Calculated properties

- Al(acac)Cl adsorbed on Al/Cu-terminated η2-CuAl(001) (axes b < c < a), acac: acetylacetonate: rev-vdW-DF2 net Bader charge of the adsorbate -1.12 e, work function shift on adsorption at 1 adsorbate per 1.23 nm² 0.23 eV, highest harmonic vibrational frequency of the adsorbate 3066 cm^-1
- HCOOH adsorbed on Mo(321) precovered with 3.6 N(CH3)2 per nm², 1.11 nm² cell: rev-vdW-DF2 net Bader charge of the adsorbate -1.05 e, adsorbate-induced work function change 0.12 eV, highest harmonic vibrational frequency of the adsorbate 3384 cm^-1
- Ni(CH2CHCH2)2 adsorbed on Ni/Si-terminated NiSi(111) precovered with 2.6 N(CH3)2 per nm², 1.16 nm² cell: rev-vdW-DF2 (remark: the layer rearranges into a higher form than its reference, and a lower one may exist) net Bader charge of the adsorbate -1.03 e, adsorbate-induced work function change -0.32 eV, highest harmonic vibrational frequency of the adsorbate 3132 cm^-1
- Si2H6 adsorbed on Co/Si-terminated CoSi(100) precovered with 0.6 iPr-dad per nm², 1.56 nm² cell, iPr-dad: 1,4-diisopropyl-1,4-diazabutadiene: rev-vdW-DF2 (remark: it may split as it lands) net Bader charge of the adsorbate -0.13 e, adsorbate-induced work function change 0.30 eV, highest harmonic vibrational frequency of the adsorbate 2057 cm^-1